First-principles data

PBEsol on r2SCAN+rVV10 geometries run on Ruddlesden-Popper Sr5Ti4O13 with 2 La for Sr and 2 Na for Sr in 2 formula units, lowest arrangement found, stress-free, space group P1, the ideal Ruddlesden-Popper cell's axes a ≤ b (remark: not checked against measurements; its symmetry isn't settled) finished: site-averaged aa component of the Na Born effective charge tensor = 1.09 e, site-averaged b-axis Born effective charge of sodium = 1.09 e, avg. Na Born effective charge (BEC, cc component) = 1.56 e, site-averaged aa component of the La Born effective charge tensor = 4.26 e, site-averaged b-axis Born effective charge of lanthanum = 4.33 e, avg. La Born effective charge (BEC, cc component) = 3.48 e